{"formula": "hexagonal strontium palladium copper arsenide Sr2PdCuAs2", "sg": "P-6m2", "xc": "MACE-MPA-0 (machine-learned potential)", "B_0 [GPa]": 60}